cubic NbScCaBaO$_{6}$ [F$\bar{4}$3m] was studied in HSE06 hybrid DFT (remark: doubtful: it includes the strain energy of another functional's geometry), where its Ba$_{2}$ScNbO$_{6}$–Ca$_{2}$ScNbO$_{6}$ mixing energy (Fm$\bar{3}$m endmembers as reference) equals 10.97 meV atom⁻¹.